First-principles data

Task: estimate the r2SCAN result for Sb on Ge's site next to Si on Ge's site in diamond-cubic Ge in Fd-3m (at the measured lattice, charge +1, C3v symmetry).
Answer: ⟨d(Si–Ge)⟩ (defect Si, 3 neighbors, 64-site cell, 1 k-point) 2.399 Å and total magnetic moment (spin contribution) 0 μ_B